Calculated properties

r²SCAN+rVV10 with PBEsol's Born charges and ε∞ run on perovskite KTaO3, (111) film at +2% biaxial strain, space group Cm, pseudocubic axes a ≤ b ≤ c, single domain at 0 K and fixed strain (remark: this method missed its lab check; functionals disagree on how polar it is; seems to include a switch that may be irreversible; the cell is polar, so this may be a frozen ferroelectric's response; r2SCAN+rVV10 missed a lab check of how strain shifts anatase's soft mode; the soft mode is very sensitive to the pseudopotentials) finished: polarization induced by 1 MV/cm (normal to the film, in the softer sense) = 24.48 μC/cm², energy density stored at 1 MV/cm (normal to the film, in the softer sense) = 7.43 J/cm³